## C1 Fe1 O6 Se1 Tl1 (P1), (01-1) facet
r2SCAN+U+rVV10 results
remark: may be polar
surface formation energy: 0.29 J m⁻²

## Fe3AlSi2P (Pmma)
r2SCAN results
remark: the magnetic order is undecided
net magnetization: 0.00 Bohr magnetons per atom

## zinc tungsten oxide ZnW6O12 (R-3), (21-31) facet
r2SCAN results
surface formation energy: 1.76 J m⁻²

## ThCr2Si2-type LaIr2Si2, (103) facet
r2SCAN results
surface formation energy: 1.56 J m⁻²

## Zr3WRe5 intermetallic (R-3), (11-26) facet
r2SCAN results
work function φ: 4.05 eV

## zirconium nitride Zr5N2 (C2/c)
r2SCAN results
modulus of rigidity: 74 GPa
tensile modulus: 192 GPa

## K6Bi2O (R-3)
r2SCAN+rVV10 results
formation enthalpy: -0.68 eV atom⁻¹

## (NH4)2C2O4·H2O (P2_12_12)
r2SCAN+rVV10 results
B_0: 31 GPa

## MgIrSn intermetallic (Fddd)
r2SCAN results
volume: 19.0 Å3/atom

## Na3CuF6 (Ia-3)
r2SCAN+U results
remark: the magnetic order is undecided
net magnetization: 0.10 Bohr magnetons per atom

## Ag1 Co1 Sb1 Te3 (P2_1), (010) facet, slab: large
RPBE results
H adsorption energy (RPBE): 0.05 eV
Cl adsorption energy (RPBE): -0.42 eV
RPBE adsorption energy difference E_ads(H) − E_ads(Cl): 0.47 eV

## Hf4Ge6SbTe (Amm2)
r2SCAN+rVV10 results
D_calc: 10.11 g/cm³
energy relative to the most stable decomposition products: 7 meV/atom
crystal binding energy relative to isolated atoms: 5.29 eV atom⁻¹
N(E_F): 0.24 per eV per atom